Computed values

TS for gas-phase activation of SiH₂Cl₂ by Mo(C₆H₆)(CO)₂ via oxidative addition to form Mo(SiH₂Cl)(C₆H₆)Cl(CO)₂, on the S = 0 spin surface by ωB97X-D3(BJ) -> Si-Cl distance (breaking bond) 2.15 Å, Mayer bond order of the scissile silicon–chlorine bond 0.85, r(Mo–Si) for the bond being formed 2.83 Å, Mayer bond order of the developing molybdenum–silicon bond 0.32, r(Mo–Cl) for the bond being formed 2.52 Å, Mayer bond order of the developing molybdenum–chlorine bond 0.48